Q: What does PBE+U give for orthorhombic CoTlFeO₄ [Pnma]?
A: The magnetization M is 0.29 μB/atom.

Task: estimate the PBEsol+U result for Pr2CdTiO6 [Fm-3m] (on the lattice of Pr2CoTiO6) (remark: doubtful: the run may have ended in a false, metastable or unconverged electronic or spin state).
Answer: magnetization M 0.17 μB/atom